Calculated properties

TiOsAl₂ in F4̄3m | BEEF-vdW | lowest zone-centre optic mode frequency (negative when imaginary): 174.5 cm^-1